First-principles data

Crystal & Case & Method & Remark & Zn 2p core-level binding energy shift relative to the Zn average in the defect-free film [eV] \\
\hline
low-density amorphous structure of InGaZnO$_{4}$ at 5.53 grams per cubic centimetre & Zn atom (with a share of the trapped electrons; neighbours O at 1.92, 1.97 and 2.01 Å; nearest metal In at 2.70 Å; 4.62 Å from the defect) at interstitial H (charge -1; as a hydroxyl; nearest metals In at 2.5 Å, In at 2.7 Å, Ga at 2.9 Å, In at 3.0 Å and Ga at 3.0 Å) & HSE06 ΔSCF on r2SCAN geometries & not checked against measurements; a learned potential made the glass; it may ionize in a larger cell; metals trap two of the electrons, and in HSE06 such forms are almost never as stable as charge +1; without the cell's charged background, about 0.2 eV higher per unit of positive charge & -0.47 \\